Simulation summary

According to TM, rhombohedral AlCr$_{2}$ScS$_{6}$ in R3 has a maximum spin magnetic moment on a single atom of 2.900 Bohr magnetons. According to r2SCAN+D3(BJ)-ATM, an yttrium dopant on a hafnium site in tetragonal perovskite strontium hafnate (1 in 6) (remark: doubtful: the cell's symmetry or starting geometry may have kept it from a lower structure) has a maximum spin magnetic moment on a single atom of 0.251 Bohr magnetons. According to DFT (PBEsol), the cubic CrAsSe(001) surface in P2$_{1}$3 (12.1 Å film) has a maximum spin magnetic moment on a single atom of 2.904 Bohr magnetons. At the DFT (PBEsol) level, BaGd2PdO5 in P4/mbm shows a maximum spin magnetic moment on a single atom of 6.832 Bohr magnetons.